First-principles data

r2SCAN predicts that LaInSe3 (Pnma) (remark: without LO-TO splitting) has a highest Γ-point phonon frequency of 194 cm-1.
MACE-MPA-0 (machine-learned potential) predicts that BaSrLaRuO$_6$ (R3) (remark: not the ground state; without LO-TO splitting) has a highest Γ-point phonon frequency of 695 cm-1.
PBEsol gives Sr$_2$Ca$_4$TeSe$_5$ (C2) (remark: without LO-TO splitting) a highest Γ-point phonon frequency of 227 cm-1.
r2SCAN predicts that ordered Cd$_{0.6}$Hg$_{0.4}$Te (I$\bar{4}$m2) (remark: without LO-TO splitting) has a highest Γ-point phonon frequency of 153 cm-1.
BEEF-vdW predicts that TiMg2 (P6/mmm) (remark: without LO-TO splitting) has a highest Γ-point phonon frequency of 307 cm-1.
EAM (force field) predicts that Ti$_2$TaMo$_3$ (P2/m) (remark: without LO-TO splitting) has a highest Γ-point phonon frequency of 285 cm-1.
PBEsol predicts that Ti$_2$VSi$_3$ (Amm2) (under biaxial strain of +1.6% in the (100) plane) (remark: without LO-TO splitting) has a highest Γ-point phonon frequency of 405 cm-1.
PBEsol predicts that RbIrSe$_2$ (R$\bar{3}$m) (remark: without LO-TO splitting) has a highest Γ-point phonon frequency of 218 cm-1.